Simulation summary

HISS+SOC gives a (111) film of Mg8SiSn3 (about 12 Å thick) a computed smallest direct gap of 0.695 eV. PBEsol gives monoclinic RuTiO4 (space group No. 14) an average volume per atom of 10.3 Å³ per atom. HSE06 predicts that a neutral Os vacancy defect (v(Os)) (12-fold site) in MgZn2-type Os2Yb (36-atom host supercell, Yb-rich regime) (remark: doubtful: it includes the strain energy of another functional's geometry) has a formation enthalpy of 1.85 eV. r2SCAN predicts that Sr-site K (K(Sr)) in tetragonal RhRuSrP2 (space group No. 119) (1 out of 5) has a ΔE_sub of 1.18 eV. r2SCAN+SOC predicts that trigonal Al2InPSb2 (11-20) (space group No. 156) (4.3 Å thick layer) (remark: doubtful: it includes the strain energy of another functional's geometry) has a surface energy of 0.42 J/m^2. HSE06 gives orthorhombic In4PAs3 (100) (space group No. 31) (4.3 Å thick layer) an E_vac − E_VBM of 5.58 eV. HSE06+D3 predicts that a two-dimensional crystal of rhombohedral CdBr2 (space group No. 166) (4-layer stack) has an electron band mass of 0.29 m₀. r2SCAN gives Bi substituting for Ir in LaIrSiN (space group P4/nmm) (1 in 8) a unit-cell parameter a of 4.034 Å, a c lattice constant of 8.347 Å, an average distance from the dopant site to its 4 nearest neighbors of 2.636 Å and a per-atom volume change ΔV/V0 of 2.406 %. PET-OMAD-S (machine-learned potential) gives B substituting for N in δ-WN (space group P-6m2) (1 in 18) a ΔE_sub of -0.84 eV. LDA gives rhombohedral ZnCaPH (11-20) (space group No. 166) (6.0 Å thick layer) an EA of 3.07 eV. BEEF-vdW predicts that a neutral Rb vacancy defect (v(Rb)) (6-fold site) in rhombohedral PbRb4Br6 (space group No. 167) (44 atoms per supercell, pure elements as reference) (remark: doubtful: it includes the strain energy of another functional's geometry) has a formation enthalpy of 4.07 eV. TM gives Pd-site Ru (Ru(Pd)) in delafossite CoPdO2 (1 out of 7) (remark: doubtful: it includes the strain energy of another functional's geometry) a ΔE_sub of 1.07 eV.